Compound & Case & Functional & Remark & s contribution to the local spin moment in the PAW sphere [electrons] & p component of the local spin magnetization in the PAW sphere [electrons] & d spin density integrated over the atom's PAW sphere [electrons] \\
\hline
amorphous InGaZnO4 (cooled at 3 K/ps) & In atom (neighbours O at 2.11, 2.16, 2.17 and 2.25 Å; nearest metal Zn at 2.90 Å; 4.98 Å from the defect) with the most spin in its sphere at an O vacancy holding one H (charge 0; as H on metal; the missing O was bonded to 1 In, 1 Ga and 1 Zn; nearest metals Zn at 1.7 Å, In at 2.0 Å, Ga at 2.4 Å, Ga at 3.4 Å and Ga at 3.6 Å) & r²SCAN & a learned potential made the glass; this form is never the stable one in HSE06 & 0.075 & 0.054 & 0.014 \\